Computed values

formula & space group & method & volume [Å3/atom] \\
\hline
CaMg2P2O8 & P-3 & r²SCAN & 13.4 \\
Li$_{4}$Hf$_{3}$TiRh$_{4}$Pb$_{4}$ & P-43m & LAK & 17.5 \\
Ca2Ti3O8 & C2/m & HSE06 & 12.3 \\
CaRu2BSn2 & P4/mmm & r²SCAN & 18.4 \\
ZrTiAs$_{2}$Te$_{2}$ & Imm2 & PBEsol & 20.8 \\
Nb$_{2}$GaC MAX phase & P6$_{3}$/mmc & PBEsol & 14.2 \\
MgBeCd$_{2}$Te$_{4}$ & Cm & PET-OMat-S (machine-learned potential) & 32.1 \\
TaNiPdAu & F222 & r²SCAN & 14.8 \\
orthorhombic ScSnGe2 & Cmcm & PBEsol & 19.9 \\
Ti$_{8}$CuNi$_{2}$Pt & I4/mmm & r²SCAN & 15.0 \\
Ba$_{3}$WO$_{6}$ & R-3 & r²SCAN & 18.5 \\
BeCd$_{4}$Se$_{2}$S$_{3}$ & C2 & PBEsol & 23.4 \\